First-principles data

Compound, Space group, Theory, Result
SmB3O6, C2/c, r²SCAN, m_e*[010] 1.4 m_0; effective mass m_n* for electrons 15° away from the c axis 2.3 m_0; electron mass in a direction 15° away from the perpendicular to the b–c plane 8.3 m_0
Ru2Rh, "Cm, No. 8", r²SCAN, ΔE_f 0.01 eV atom⁻¹
TiNb2Rh, "P4mm, No. 99", r²SCAN, atomic volume 16.5 Å³/atom
TiOBr, "Pmmn, No. 59", r2SCAN+U+rVV10, average Bader charge of Ti 1.97 e; average Bader charge of O -1.35 e; average Bader charge of Br -0.62 e
CaNiGe2Si, I4mm, r²SCAN, bare intraband plasma frequency ħω_p 5.16 eV; smallest principal Drude plasma energy ħω_p 4.50 eV; first (lowest) plasmon energy 15.70 eV; solar-weighted absorptance of an optically thick sample 40 %; visible light transmittance of a 10 nm film 22 %; width of the hyperbolic frequency range 0.00 eV
SrRh2Ga2B, "P4/mmm, No. 123", r²SCAN, shortest Rh–B bond length 2.08 angstrom; shortest Rh–Ga bond length 2.60 angstrom; shortest Sr–B bond length 2.91 angstrom
NaAl2O2(PO4), "C2/c, No. 15", r²SCAN, m* of holes at 8° from the c-axis 6.4 m_0; hole eff. mass (8° from bc-plane normal) 20 m_0
CsSrHoCl6, "P312, No. 149", r2SCAN+rVV10, average Bader charge of Cs 0.90 e; average Bader charge of Sr 1.63 e; average Bader charge of Ho 2.13 e; average Bader charge of Cl -0.78 e
Y6GeP2Se3, "C2/m, No. 12", r²SCAN, plasma energy 4.01 eV; RMS Fermi velocity 7.20 ×10⁵ m/s; ρ_0 × λ 22.8 ×10⁻¹⁶ Ω m²; lowest Drude plasma frequency 3.59 eV; Drude plasma energy (maximum over directions) 4.25 eV; ρλ along the most favorable axis 20.2 ×10⁻¹⁶ Ω m²
Ba2MoN3, "Cmce, No. 64", r²SCAN, Ba 5d PDOS at E_F (states/eV/Ba atom) 0.45; Mo 4d PDOS at E_F (states/eV/Mo atom) 0.83; N 2p PDOS at E_F (states/eV/N atom) 0.14
Sc2MnCuC, "P4/mmm, No. 123", r²SCAN, volume-specific absorption cross-section σ_abs/V of a small sphere in H₂O (400–700 nm) 18 μm²/μm³; volume-specific absorption cross-section σ_abs/V of a small sphere in H₂O (700–1350 nm) 7.6 μm²/μm³
Hf2Mn3Al, "P63/mmc, No. 194", r²SCAN, colour parameter L* 79; a* coordinate in CIELAB color space 1; b* value 1; chroma in the CIE L*a*b* colour space 2
BaAgIrF6, "P312, No. 149", r2SCAN shifted to the HSE06 gap, absorption threshold for vertical transitions at α = 1 μm⁻¹ 4.33 eV; computed E_onset − E_g 0.54 eV; absorption threshold for vertical transitions at α = 10 μm⁻¹ 5.81 eV; α_direct at λ = 589 nm 0.00 per μm; ideal solar cell efficiency for a 0.5 μm thick absorber with direct absorption only 0.0 %
Ta3NbAu, "P-1, No. 2", r²SCAN, Ta 5d PDOS at E_F (states/eV/Ta atom) 0.90; Nb 4d PDOS at E_F (states/eV/Nb atom) 0.92; Au 5d PDOS at E_F (states/eV/Au atom) 0.21
NiTeF2, "R-3m, No. 166", r2SCAN+U+rVV10, reflectance at 450 nm 53 %; reflectance at 550 nm 33 %; reflectance at 633 nm 65 %; reflectance at 650 nm 66 %
BaCuCrF7, "Cc, No. 9", r2SCAN+U, average Bader charge of Ba 1.77 e; average Bader charge of Cu 1.44 e; average Bader charge of Cr 2.06 e; average Bader charge of F -0.75 e